First-principles data

compound	symmetry	system	method	result
AgNCO	R-3, rhombohedral	In-on-Ag substitution (In_Ag), doped with 16.7% indium	HSE06	lattice parameter along the a axis 16.93 Å; lattice constant c 5.831 Å; average nearest-neighbor distance at the 2-coordinate dopant site 2.559 Å; change in average atomic volume 11.92 %
Mg2Pd3Sb	C2/m	-	GAM	calculated VBM–CBM gap 0.00 eV
Ru₃Pt₃Ag₄Cu₄	P-1, triclinic	-	r2SCAN	ΔE_f 0.13 eV/atom
Ga₃N₂P	P31m, trigonal	(10-10)-oriented surface, 10.2 Å thick layer	GAM	CBM depth below vacuum 4.16 eV
Zr4FeNi	I422	Cu substituting for Ni, 1 in 4	PBEsol	substitution energy 0.68 eV
V₄InC₂Sb	P-6m2, hexagonal	-	HSE06	density of electronic states g(E) within roughly 0.2 eV on either side of the Fermi level 0.439 states/eV per atom
Ti5WGe2Si2	Cmmm	(100) surface, 3.5 Å film	rev-vdW-DF2	work function 4.07 eV
KLi2Sb	Pmmn	(010) surface, 14.0 Å film	HSE06	surface energy per unit area 0.36 J m⁻²
CaO₄Cl₂	-	neutral Ca-site vacancy (V_Ca) in a sheet, supercell size: 28 atoms	optB88-vdW	work function 4.95 eV
Cd₅ZnS₃Se₃	Pm, monoclinic	neutral Cd-site vacancy (V_Cd) (site 4 of 5), 24-atom host supercell, chemical potentials taken from the elemental phases	PBEsol	formation enthalpy 3.49 eV
SnGe6Si9	Pm	Pb substituting for Si (site 1 of 9), 1 in 18	HSE06	calculated largest spacing between adjacent energy levels near the Fermi level 0.473 eV; calculated HOMO-LUMO energy gap ΔE_HL 0.473 eV
TaIr₂Ga	I4/mmm, tetragonal	-	PET-MAD-S 1.6 (machine-learned potential)	shear modulus (VRH average) 108.3 GPa; E_VRH 282.8 GPa; elastic constant C11 354.8 GPa; elastic constant C12 214.9 GPa; elastic constant C13 146.5 GPa; elastic constant C33 454.1 GPa
CoTiRhSe₄	Cm, monoclinic	(010)-oriented surface, 7.0 Å thick layer	r2SCAN	CBM depth below vacuum 5.03 eV
Ag₃PtAlGa	Pm, monoclinic	-	r2SCAN	ρ_calc 10.52 g/cm3; ⟨d_NN⟩ 2.629 Å; lattice parameter along the a axis 6.924 Å; lattice parameter b 2.977 Å; lattice constant c 9.430 Å; cell angle beta (conventional cell) 90.13 deg
MoCrAs₃P	Cm, monoclinic	-	r2SCAN	ΔE_f -0.22 eV/atom
Cu2GeSe3	Cmc21	-	HLE16	median optical excitation energy 2.635 eV